DFT results

[r2SCAN+rVV10 on rescaled PBEsol geometries] Co (space group P63/mmc), open step along [1-100] on the (0001) surface, not reconstructed, height of one monolayer (remark: this method missed its lab check): step formation energy per length (extrapolated to an isolated step from terraces 2.5 to 6.1 Å wide) = 193.5 meV/Å
[LDA on rescaled PBEsol geometries] WSi2, step along [1-11] on the (110) surface, C11b type, unreconstructed surface, single-layer step (remark: the same calculation in r2SCAN+rVV10 missed its lab check): step formation energy per length (extrapolated to an isolated step from terraces 5.9 to 13.7 Å wide) = 103.8 meV/Å